Simulation summary

[rVV10] Ge2STe3 (Cm, monoclinic), +0.8% biaxial strain in the (001) plane (remark: doubtful: a label or description may not fit the structure that was computed): mean atomic volume = 33.3 A^3/atom